{"compound": "w-aluminum nitride", "system": "B dopant on an Al site next to a Mg dopant on an Al site, charge state +1, S = 1, approximately Cs symmetry", "method": "PBEsol on HSE06 geometries", "net spin on all the Al atoms [electrons]": 0.04, "net spin on all the B atoms [electrons]": 0.00, "net spin on all the Mg atoms [electrons]": 0.02, "net spin on all the N atoms [electrons]": 1.94}
{"compound": "the second intermediate in the aqueous cleavage of the Ge-O bond of Ge(OH)3-OSiH3 (a cluster model of SiGe's oxide) by HF", "system": "2 further explicit waters, etchant at 1 mol/L, associative path; at this point: adduct", "method": "ωB97M-V/SMD//B3LYP-D4", "Ge-O Wiberg bond order (bond to the leaving group)": 0.39, "intrinsic atomic orbital charge on the central Ge [e]": 1.78, "intrinsic atomic orbital charge on the leaving O [e]": -0.84, "Ge-F Wiberg bond order (new bond)": 0.52}
{"compound": "fluorinated monoclinic HfO2(-111), with 18.3 F per nm²", "system": "Hf atom (bonded to 4 I, and to 2 F of the surface) of intact adsorbed HfI4, coverage 0.76 per nm²", "method": "PBEsol ΔSCF on r2SCAN+rVV10 geometries", "remark": "its lab check passed, but had no case like this; the surface is metastable, as it has a lower form; at best metastable, as a reacted form is lower; a bond of the surface opens; less sure for a transition metal in a compound", "core-level Hf 4f7/2 binding-energy shift (relative to the substrate's own line) [eV]": -0.68}
{"compound": "antiparallel BL HfS2 in the AbC AcB → AbC BaC sliding transition", "system": "P = 2 GPa along the layer normal, ABC notation starting at the bottom, uppercase for anion sites", "method": "rev-vdW-DF2", "remark": "not checked against measurements; this method probably binds layers somewhat too strongly", "sliding barrier [meV per unit cell]": 22.57, "sliding barrier per area [meV/Å²]": 1.992}
{"compound": "H2O2-mediated Hf–O bond scission in the HfO2 model cluster HfF3-OHf(OH)3 in water without cleavage of the etchant's O–O bond", "system": "3 additional explicit waters, etchant concentration 1 mol L⁻¹, via initial coordination of the entering ligand to the metal, not the lowest route located", "method": "ωB97M-V/SMD//B3LYP-D4", "remark": "this method missed its lab check; the metal has fewer neighbors than in many solids, so may react far more easily than its film; the metal may hold too few waters; ωB97M-V's barriers on metals are below measured ones; forms with a further bridge, which can be much lower, were left out", "Gibbs energy barrier at 25 °C (largest rise from the reactants or any minimum reached first) [kJ/mol]": 66.2}
{"compound": "monoclinic zirconia", "space_group": "P2_1/c", "system": "Si dopant on a Zr site next to an O-site vacancy, charge +2, at a 4-fold site of O and a 3-fold site of O, C1 symmetry, local vibrational mode: the 2nd highest of 2", "method": "HSE06 at r2SCAN's lattice", "remark": "its lab check passed, but had no case like this; may lie within the host's longitudinal optical band", "harmonic wavenumber [cm-1]": 838}
{"compound": "silicon (001) (clean, 2x1 reconstruction)", "system": "band of the Si-Si stretch of SiH bonded to two Cl and Si (mixed with the symmetric Si-Cl stretch of Cl bonded to Si; motion of the slab's own bonds; one mode per cell) at the reacting site after the step SiH2Cl2(g) → SiHCl2* + H* (at the two atoms of one dimer (bare Si and bare Si)), cell area 2.4 nm²", "method": "DFT-PBEsol", "remark": "not checked against measurements; the product may have lower forms", "infrared intensity (per cell, field normal to the surface) [km/mol]": 5.1}
{"compound": "dissociation of adsorbed SiH2I2 into adsorbed SiHI2 and adsorbed H on the Si-terminated (011) surface of PtSi (b < a < c setting) precovered with 17.7 Pt per nm²", "system": "surface cell area 1.58 nm²", "method": "RPBE//rev-vdW-DF2", "remark": "not checked against measurements; an adsorbed state may be short-lived; it may split as it lands; a pose with a barely broken bond is lower", "reaction energy (each species adsorbed separately) [eV]": -1.21}